Computed values

compound; system; functional; remark; core-level Cu 2p3/2 binding energy (from the Fermi level, calibrated to one measured line) [eV]; core-level Cu 2p3/2 binding-energy shift (relative to the substrate's own line) [eV]; initial-state part of the Cu 2p3/2 shift (relative to the substrate's own line) [eV]; final-state (screening) part of the Cu 2p3/2 shift (relative to the substrate's own line) [eV]
uncovered (111) face of copper; "surface Cu atom (bonded to 9 Cu, and to Ga of the adsorbate; level with the adsorbate-free surface's top heavy atom; one of 3 alike) beside intact adsorbed GaMe, adsorbed at a surface density of 1.14 × 10¹⁴ per cm²"; r²SCAN ΔSCF on r²SCAN+rVV10 geometries; its lab check passed, but had no case like this; 932.90; 0.10; 0.13; -0.03